* Ge dangling bond (backed by two Si and one Ge) with Sb in place of the Ge near the interface of SiO2 on relaxed Si0.5Ge0.5(001), d_int = 0.9 Å (in Si0.5Ge0.5, from interface #1): HISS (remark: one site in one model; shallow levels aren't counted) stable charge state for E_F from E_V to E_C in Si0.5Ge0.5 0.00 e